Simulation summary

compound & system & functional & remark & core-level W 4f7/2 binding energy (from the Fermi level, calibrated to one measured line) [eV] & core-level W 4f7/2 binding-energy shift (relative to the substrate's own line) [eV] \\
\hline
pristine tungsten (110) substrate & surface W atom (bonded to 10 W, and to N of the adsorbate; 0.2 Å above the adsorbate-free surface's top heavy atom; one of 3 alike) beside reacted Mo(NtBu)2(NMe2)2 (split into C10H24MoN3 (on W) and C2H6N (on W)), surface coverage 0.67 nm⁻² & RPBE ΔSCF on r2SCAN+rVV10 geometries & its lab check passed, but had no case like this; other products may be lower & 31.35 & -0.04 \\